[Meep, on r2SCAN with the gap of HSE06] Li5Cu2Ni3O10 (space group P-1), gap: HSE06, wavelength: 248, period: 100, width: 30, height: 225: 248 nm extinction ratio as a wire-grid polarizer = 50.7 dB, transmission of the wire grid at 248 nm = 30 %
[Meep, on r2SCAN] V7Ge (space group Pm-3): 248 nm extinction ratio as a wire-grid polarizer = 29.5 dB, transmission of the wire grid at 248 nm = 54 %
[an index that was given by hand] Mn12Ge5 (space group R32), gap: HSE06, wavelength: 248, period: 100, width: 30, height: 150 (remark: with an index that was given by hand): 248 nm extinction ratio as a wire-grid polarizer = 21.9 dB, transmission of the wire grid at 248 nm = 46 %, film refractive index at 248 nm = 1.41, imaginary part of the film's refractive index at 248 nm = 2.30
[Meep, on r2SCAN] MnPd12Bi3 (space group P4/mmm): 248 nm extinction ratio as a wire-grid polarizer = 22.7 dB, transmission of the wire grid at 248 nm = 44 %
[Meep, on r2SCAN] Mg4CoCu3 (space group Pmm2): 248 nm extinction ratio as a wire-grid polarizer = 14.0 dB, transmission of the wire grid at 248 nm = 43 %
[Meep, on r2SCAN] Ba2LaPt (space group P4/nmm), gap: HSE06, wavelength: 248, period: 100, width: 30, height: 150: 248 nm extinction ratio as a wire-grid polarizer = 12.3 dB, transmission of the wire grid at 248 nm = 37 %
[Meep, on r2SCAN+U with the gap of HSE06] K2CrO3 (space group Cmc2_1): 248 nm extinction ratio as a wire-grid polarizer = 2.2 dB, transmission of the wire grid at 248 nm = 84 %
[Meep, on r2SCAN] NiSn (space group P6_3/mmc): 248 nm extinction ratio as a wire-grid polarizer = 24.0 dB, transmission of the wire grid at 248 nm = 50 %
[Meep, on r2SCAN+rVV10 with the gap of HSE06] NaLiMgGe (space group F-43m): 248 nm extinction ratio as a wire-grid polarizer = 21.5 dB, transmission of the wire grid at 248 nm = 56 %
[Meep, on r2SCAN with the gap of HSE06] CaSnI4 (space group C2/m): 248 nm extinction ratio as a wire-grid polarizer = 35.1 dB, transmission of the wire grid at 248 nm = 44 %
[Meep, on r2SCAN+U with the gap of HSE06] Sc3WO7 (space group C222_1): 248 nm extinction ratio as a wire-grid polarizer = 17.5 dB, transmission of the wire grid at 248 nm = 56 %
[Meep, on r2SCAN with the gap of HSE06] Ca2MnO4 (space group I4/mmm): 248 nm extinction ratio as a wire-grid polarizer = 28.1 dB, transmission of the wire grid at 248 nm = 46 %
[Meep, on r2SCAN with the gap of HSE06] half-Heusler NdNiBi: 248 nm extinction ratio as a wire-grid polarizer = 34.3 dB, transmission of the wire grid at 248 nm = 48 %
[Meep, on r2SCAN] As (space group R-3m), gap: own, wavelength: 248, period: 100, width: 30, height: 150: 248 nm extinction ratio as a wire-grid polarizer = 34.2 dB, transmission of the wire grid at 248 nm = 45 %
[Meep, on r2SCAN+rVV10 with the gap of HSE06] Ag2HgSe2 (space group C2/m): 248 nm extinction ratio as a wire-grid polarizer = 32.2 dB, transmission of the wire grid at 248 nm = 44 %
[Meep, on r2SCAN with the gap of HSE06] spinel CoRh2O4: 248 nm extinction ratio as a wire-grid polarizer = 30.6 dB, transmission of the wire grid at 248 nm = 46 %
[Meep, on r2SCAN+U with the gap of HSE06] Sr3FeMoO7 (space group I4mm): 248 nm extinction ratio as a wire-grid polarizer = 18.1 dB, transmission of the wire grid at 248 nm = 49 %
[Meep, on r2SCAN] LiMn2Al8 (space group Cm): 248 nm extinction ratio as a wire-grid polarizer = 27.0 dB, transmission of the wire grid at 248 nm = 58 %
[Meep, on r2SCAN with the gap of HSE06] MnZrO3 (space group R-3): 248 nm extinction ratio as a wire-grid polarizer = 8.2 dB, transmission of the wire grid at 248 nm = 74 %
[Meep, on r2SCAN with the gap of HSE06] LiBC (space group P6_3/mmc): 248 nm extinction ratio as a wire-grid polarizer = 20.2 dB, transmission of the wire grid at 248 nm = 46 %
[Meep, on r2SCAN+rVV10] PrBiSe2 (space group R-3m): 248 nm extinction ratio as a wire-grid polarizer = 21.0 dB, transmission of the wire grid at 248 nm = 46 %
[Meep, on r2SCAN] LiPd5 (space group C2/m): 248 nm extinction ratio as a wire-grid polarizer = 18.6 dB, transmission of the wire grid at 248 nm = 44 %
[Meep, on r2SCAN with the gap of HSE06] LiMn3O6 (space group C2/m): 248 nm extinction ratio as a wire-grid polarizer = 24.2 dB, transmission of the wire grid at 248 nm = 43 %
[Meep, on r2SCAN with the gap of VASP's r2SCAN] perovskite CaCrO3, gap: own, wavelength: 248, period: 100, width: 30, height: 150: 248 nm extinction ratio as a wire-grid polarizer = 22.9 dB, transmission of the wire grid at 248 nm = 45 %